DFT results

crystal; space group; method; remark; result
orthorhombic CsTlGeCl5Br; Imm2, orthorhombic; rSCAN; doubtful; hole mass (harmonic mean over directions) 1.382 m_e
rhombohedral Sc2Bi3Sb3S12; R3, rhombohedral; SOGGA; -; "hole mass (harmonic mean over directions) 0.999 m_e; energy of mixing from ScBi3S6 and ScSb3S6 in the R-3 structure 0.629 meV/atom"